According to rev-vdW-DF2 with HSE06 band edges, the W interstitial in dysprosium sesquioxide (space group Ia-3) (μi = μi(pure element) for every species) (remark: a lower state may be missing; an unsure finite-size correction; the guest's 4f shell is frozen; not checked against measurements) has a defect formation energy at mid-gap of 4.56 eV and an equilibrium charge state for a mid-gap Fermi level of 3 e.
At the r2SCAN with HSE06 band edges level, Cd on Ge's site in diamond-cubic Ge (space group Fd-3m) (with the pure elements as reservoirs) (remark: an unsure finite-size correction; not checked against measurements) shows a defect formation energy at mid-gap of 1.55 eV and an equilibrium charge state for a mid-gap Fermi level of -1 e.
According to r2SCAN with HSE06 band edges, a Mn dopant on a Si site in disilicon dinitride oxide (space group Cmc21) (μi = μi(pure element) for every species) (remark: not checked against measurements) has a defect formation energy at mid-gap of 3.52 eV and an equilibrium charge state for a mid-gap Fermi level of -1 e.
According to HSE06 hybrid DFT, a Si dopant on a Se site in 2H-tungsten(IV) selenide (μi = μi(pure element) for every species) (remark: not checked against measurements) has a defect formation energy at mid-gap of 2.84 eV, an equilibrium charge state for a mid-gap Fermi level of -1 e, a charge-state 0 formation energy (EF at the VB maximum) of 3.03 eV, a charge-state -1 formation energy (EF at the VB maximum) of 3.60 eV and a charge-state -2 formation energy (EF at the VB maximum) of 4.96 eV.
At the HSE06 hybrid DFT level, Y on Si's site in GeSi3 (space group P-4m2) (an ordered alloy, on the 2g site with 2 Si + 2 Ge neighbours at a mean 2.38 Å, with the pure elements as reservoirs) (remark: a hybrid suits this metal reservoir poorly; not checked against measurements) shows a defect formation energy at mid-gap of 2.12 eV, an equilibrium charge state for a mid-gap Fermi level of -1 e, a charge-state +1 formation energy (EF at the VB maximum) of 2.06 eV and a charge-state -1 formation energy (EF at the VB maximum) of 2.58 eV.
According to r2SCAN with HSE06 band edges, interstitial Al in wurtzite GaN (space group P63mc) (with the pure elements as reservoirs) (remark: a lower state may be missing; an unsure finite-size correction; not checked against measurements) has a defect formation energy at mid-gap of 3.47 eV and an equilibrium charge state for a mid-gap Fermi level of 3 e.
According to rev-vdW-DF2 with HSE06 band edges, a C dopant on an Al site in GaAl7N8 (space group Cm) (ordered alloy, 4b site with 4 N nearest neighbors at an average distance of 1.89 Å, chemical potentials set to those of the pure elements) (remark: not checked against measurements) has a defect formation energy at mid-gap of 6.22 eV and an equilibrium charge state for a mid-gap Fermi level of 1 e.
At the HSE06 hybrid DFT level, a Ni dopant on a Mo site in rhombohedral moly disulfide (μi = μi(pure element) for every species) (remark: a hybrid suits this metal reservoir poorly; not checked against measurements) shows a defect formation energy at mid-gap of 4.52 eV, an equilibrium charge state for a mid-gap Fermi level of -1 e, a charge-state 0 formation energy (EF at the VB maximum) of 4.87 eV, a charge-state -1 formation energy (EF at the VB maximum) of 5.19 eV and a charge-state -2 formation energy (EF at the VB maximum) of 6.22 eV.
At the HSE06 hybrid DFT level, the K interstitial in rock salt magnesium monoxide (μi = μi(pure element) for every species) (remark: a lower state may be missing; not checked against measurements) shows a defect formation energy at mid-gap of 9.83 eV, an equilibrium charge state for a mid-gap Fermi level of 1 e and a charge-state +1 formation energy (EF at the VB maximum) of 6.56 eV.
At the rev-vdW-DF2 with HSE06 band edges level, vanadium (V, which isn't a vacancy) on Cd's site in zinc-blende CdTe (space group F-43m) (with the pure elements as reservoirs) (remark: not checked against measurements) shows a defect formation energy at mid-gap of 1.18 eV and an equilibrium charge state for a mid-gap Fermi level of 1 e.
At the HSE06 hybrid DFT level, a P dopant on a Se site in gamma-indium(II) selenide (site 3a, first shell 3 × In at 2.65 Å on average, μi = μi(elemental)) (remark: not checked against measurements) shows a defect formation energy at mid-gap of 1.56 eV, an equilibrium charge state for a mid-gap Fermi level of -1 e, a charge-state 0 formation energy (EF at the VB maximum) of 1.99 eV and a charge-state -1 formation energy (EF at the VB maximum) of 2.14 eV.
At the rev-vdW-DF2 with HSE06 band edges level, a H dopant on an O site in ferroelectric orthorhombic zirconium(IV) oxide (Wyckoff 4a site with 3 Zr + 1 O neighbours, mean distance 2.23 Å, chemical potentials set to the elemental phases) (remark: not checked against measurements) shows a defect formation energy at mid-gap of 3.94 eV and an equilibrium charge state for a mid-gap Fermi level of 1 e.
According to r2SCAN with HSE06 band edges, Si on O's site in α-Al2O3 (space group R-3c) (with the pure elements as reservoirs) (remark: an unsure finite-size correction; not checked against measurements) has a defect formation energy at mid-gap of 11.88 eV and an equilibrium charge state for a mid-gap Fermi level of 4 e.
According to r2SCAN with HSE06 band edges, a S dopant on an As site in cubic aluminium arsenide (μi = μi(pure element) for every species) (remark: not checked against measurements) has a defect formation energy at mid-gap of -0.56 eV and an equilibrium charge state for a mid-gap Fermi level of 1 e.
According to rev-vdW-DF2 with HSE06 band edges, a Ge dopant on a Ga site in monoclinic gallium sesquioxide (4i Wyckoff site, 4 O neighbours, mean distance 1.85 Å, chemical potentials set to the elemental phases) (remark: not checked against measurements) has a defect formation energy at mid-gap of 0.12 eV and an equilibrium charge state for a mid-gap Fermi level of 1 e.
At the rev-vdW-DF2 with HSE06 band edges level, an Y dopant on an In site in wurtzite indium mononitride (space group P63mc) (μi = μi(pure element) for every species) (remark: an unsure finite-size correction; not checked against measurements) shows a defect formation energy at mid-gap of -3.09 eV and an equilibrium charge state for a mid-gap Fermi level of 0.00 e.
At the rev-vdW-DF2 with HSE06 band edges level, an As dopant on a P site in zinc blende aluminum monophosphide (μi = μi(pure element) for every species) (remark: not checked against measurements) shows a defect formation energy at mid-gap of 0.34 eV and an equilibrium charge state for a mid-gap Fermi level of 0.00 e.
At the r2SCAN with HSE06 band edges level, a Sr dopant on a Ga site in zinc blende gallium monoarsenide (μi = μi(pure element) for every species) (remark: not converged with the cell's size; not checked against measurements) shows a defect formation energy at mid-gap of 1.10 eV and an equilibrium charge state for a mid-gap Fermi level of -1 e.
According to HSE06 hybrid DFT, an As dopant on a Sb site in rhombohedral diantimony tritelluride (μi = μi(pure element) for every species) (remark: an unsure finite-size correction; not checked against measurements) has a defect formation energy at mid-gap of 0.47 eV, an equilibrium charge state for a mid-gap Fermi level of 0.00 e and a charge-state 0 formation energy (EF at the VB maximum) of 0.47 eV.
At the rev-vdW-DF2 with HSE06 band edges level, a Ba dopant on a Ge site in rhombohedral germanium(II) telluride (μi = μi(pure element) for every species) (remark: not checked against measurements) shows a defect formation energy at mid-gap of -2.25 eV and an equilibrium charge state for a mid-gap Fermi level of 0.00 e.
At the r2SCAN with HSE06 band edges level, the Co interstitial in ferroelectric orthorhombic hafnium(IV) oxide (μi = μi(pure element) for every species) (remark: a lower state may be missing; not checked against measurements) shows a defect formation energy at mid-gap of 3.22 eV and an equilibrium charge state for a mid-gap Fermi level of 1 e.
According to HSE06 hybrid DFT, the Cu interstitial in cubic boron monoarsenide (space group F-43m) (μi = μi(pure element) for every species) (remark: a lower state may be missing; not checked against measurements) has a defect formation energy at mid-gap of 3.44 eV, an equilibrium charge state for a mid-gap Fermi level of 1 e and a charge-state +1 formation energy (EF at the VB maximum) of 2.52 eV.
According to rev-vdW-DF2 with HSE06 band edges, a Sr dopant on a Sn site in dizinc stannate (space group P4122) (μi = μi(pure element) for every species) (remark: not checked against measurements) has a defect formation energy at mid-gap of 2.29 eV and an equilibrium charge state for a mid-gap Fermi level of -2 e.
According to rev-vdW-DF2 with HSE06 band edges, a Co dopant on an Y site in YAl3N4 (space group Cm) (ordered compound, μi set to the pure elements) (remark: not checked against measurements) has a defect formation energy at mid-gap of 3.15 eV and an equilibrium charge state for a mid-gap Fermi level of 0.00 e.
At the HSE06 hybrid DFT level, a Mo dopant on a Ce site in fluorite ceric oxide (μi = μi(pure element) for every species) (remark: a hybrid suits this metal reservoir poorly; not checked against measurements) shows a defect formation energy at mid-gap of 4.31 eV, an equilibrium charge state for a mid-gap Fermi level of 2 e, a charge-state +2 formation energy (EF at the VB maximum) of 0.68 eV, a charge-state +1 formation energy (EF at the VB maximum) of 3.73 eV and a charge-state 0 formation energy (EF at the VB maximum) of 7.15 eV.
At the r2SCAN with HSE06 band edges level, interstitial Zn in α-AlF3 (space group R-3c) (with the pure elements as reservoirs) (remark: a lower state may be missing; an unsure finite-size correction; not checked against measurements) shows a defect formation energy at mid-gap of 1.84 eV and an equilibrium charge state for a mid-gap Fermi level of 2 e.
At the HSE06 hybrid DFT level, a Ru dopant on a Cu site in red copper oxide (space group Pn-3m) (μi = μi(pure element) for every species) (remark: a hybrid suits this metal reservoir poorly; not checked against measurements) shows a defect formation energy at mid-gap of 1.79 eV, an equilibrium charge state for a mid-gap Fermi level of 0.00 e, a charge-state +1 formation energy (EF at the VB maximum) of 1.14 eV, a charge-state 0 formation energy (EF at the VB maximum) of 1.79 eV and a charge-state -1 formation energy (EF at the VB maximum) of 3.48 eV.
At the r2SCAN with HSE06 band edges level, a Sb dopant on a Ti site in lead zirconate titanate 50/50 (space group R3m) (μi = μi(pure element) for every species) (remark: not checked against measurements) shows a defect formation energy at mid-gap of 5.15 eV and an equilibrium charge state for a mid-gap Fermi level of 1 e.
According to r2SCAN with HSE06 band edges, the Na interstitial in elemental silicon-I (μi = μi(pure element) for every species) (remark: a lower state may be missing; not checked against measurements) has a defect formation energy at mid-gap of 1.53 eV and an equilibrium charge state for a mid-gap Fermi level of 1 e.
According to r2SCAN with HSE06 band edges, a Zn dopant on a Ti site in tetragonal perovskite lead(II) titanate (μi = μi(pure element) for every species) (remark: not checked against measurements) has a defect formation energy at mid-gap of 5.64 eV and an equilibrium charge state for a mid-gap Fermi level of -2 e.
At the HSE06 hybrid DFT level, the Si interstitial in cubic diindium trioxide (μi = μi(pure element) for every species) (remark: a lower state may be missing; not checked against measurements) shows a defect formation energy at mid-gap of -4.78 eV, an equilibrium charge state for a mid-gap Fermi level of 4 e and a charge-state +4 formation energy (EF at the VB maximum) of -9.99 eV.
According to r2SCAN with HSE06 band edges, interstitial Co in beta-MoSi2 (space group P6222) (with the pure elements as reservoirs) (remark: an unsure finite-size correction; a lower state may be missing; not checked against measurements) has a defect formation energy at mid-gap of 2.03 eV and an equilibrium charge state for a mid-gap Fermi level of -1 e.